Computed values

Within r²SCAN on HSE06 geometries, the carbon-germanium pair (CO–GeZr) in monoclinic zirconia (charge +1, spin 1/2, on the O site with 4 Zr at a mean 2.21 Å, about C1 symmetry, nucleus: Zr with 7 O at 2.01 to 2.43 Å, 3.39 Å from the atom with the most spin) (remark: this charge is never the stable one) is found to have a quadrupolar coupling constant of ⁹¹Zr of -39.0 MHz and a Voronoi spin population of the atom of 0.008 electrons.